DFT-HSE06 run on monoclinic HfO2 (space group P21/c), Mo-on-Hf substitution (Mo_Hf), net spin 1 μB at charge +1 and 2 μB at charge 0 (remark: the host also self-traps holes; such energies were too low in their lab check) finished: E_em^vert (h⁺ capture, initial q = 0) = 1.63 eV, vertical optical transition energy for hole ionization at q = +1 = 3.66 eV